DFT results

HSE06 hybrid DFT predicts that an erbium-for-zinc substitution (ErZn) in cubic MgZn₃Se₄ [P4̄3m] (an ordered alloy) has a nearest-neighbour Er–Se distance, charge state +1 of 2.68 Å and an Er dopant offset from the lattice site at q = +1 of 0.02 Å.
RPBE//r2SCAN+rVV10 gives the etch step (*O)Si(OH)3 + H2O(g) → *OH + Si(OH)4(g) (H2O breaking the last Si-O back bond; once the site has reacted with 2 H2O) on α-quartz SiO₂(101̄0) surface with 7.6 vicinal Si-OH groups per nm² (1.31 nm² cell) (remark: r2SCAN+rVV10 missed its lab check on barriers) a forward barrier from the adsorbed state of 1.47 eV, a saddle-point energy relative to the separated-reactant asymptote of 1.11 eV, an Ea,rev (from adsorbed products) of 1.23 eV and a ΔE_overall (maximum of later-state minus earlier-state energy, incl. desorption) of 1.47 eV.
LAK on r2SCAN geometries gives an In atom (bonded to 6 O; 3.96 Å from the defect) at an O vacancy (charge 0; the missing O was bonded to 3 Ga; nearest metals Ga at 1.9 Å, Ga at 2.2 Å, Ga at 2.4 Å, Ga at 2.6 Å and Ga at 3.9 Å) in amorphous indium-gallium oxide (1:5 In:Ga) (remark: such values missed their lab check, which had only other elements; a learned potential made the glass) a ¹¹⁵In quadrupolar coupling constant C_Q of -196 MHz.
HSE06 hybrid DFT predicts that substitutional carbon paired with a chlorine interstitial (C_Si–Clᵢ) in diamond cubic silicon (net spin 1 μB at charge 0 and 0 μB at charge -1, in a metastable form at charge 0) (remark: it has rearranged away from the named sites; such energies were too low in their lab check) has a Franck-Condon photoionization energy for electron release from charge -1 of 0.36 eV and a vertical optical emission energy, defect to valence band, charge -1 before capture of 0.78 eV.
r2SCAN+rVV10 gives polar orthorhombic (Pca21) Hf0.5Zr0.5O2 with Ho on 18.8% of the cation sites and compensating vacancies on 4.69% of the O sites (stress-free, one quasi-random Hf13Zr13Ho6O61 cell, uniform polarization reversal through the tetragonal structure) (remark: not checked against measurements; the polar phase is strongly distorted; a more distorted form of the stress-free polar phase is lower; the tetragonal structure is distorted; the reversed state isn't stable) an activation energy to reach the tetragonal phase of 6.1 meV per formula unit.
PBE0-D3(BJ)/SMD//B3LYP-D4 predicts that the aqueous oxidation of the Si-Si bond of SiH(SiH3)2-SiH3 (a cluster model of silicon) by HO2⁻ (no further explicit waters, etchant at 1 mol/L, multistep oxidation) (remark: this method missed its lab check; with so few waters the separated reactants lie too high, so the etchant seems too reactive) has a complexation free energy at 25 °C (reactant complex minus separated reactants) of 23.7 kJ/mol, a ΔGIM relative to the sum of the isolated reactants (adduct intermediate, T = 25 °C) of -7.5 kJ/mol, a Gibbs free energy of TS2 (Si–O bond formation, Si–Si and O–O bond cleavage) relative to the separated reactants at 25 °C of 9.7 kJ/mol and a G_rel of the product complex (25 °C, reference: infinitely separated reactants) of -479.2 kJ/mol.
rev-vdW-DF2 predicts that the reaction Si2H6* → 2 SiH3* on Si-terminated MnP-type RhSi(011) (axes b < a < c) precovered with 4.4 CH2CHCH2 per nm² (1.58 nm² cell) (remark: not checked against measurements; an adsorbed state may be short-lived) has a ΔrE for separately adsorbed species of -1.30 eV.
r2SCAN meta-GGA gives an O atom (bonded to 2 In and 2 Zn; 2.73 Å from the defect) at interstitial H (charge -1; as a hydroxyl; nearest metals Zn at 2.4 Å, Zn at 2.5 Å, Zn at 2.5 Å, Zn at 2.5 Å and In at 3.1 Å) in amorphous indium-zinc oxide (1:2 In:Zn) (remark: such values missed their lab check; a learned potential made the glass; it may ionize in a larger cell; metals trap two of the electrons, and in HSE06 such forms are almost never as stable as charge +1; includes a lasting rearrangement of the glass) a ¹⁷O quadrupolar coupling constant C_Q of -1.98 MHz and an asymmetry ηQ of the quadrupole coupling tensor of 0.54.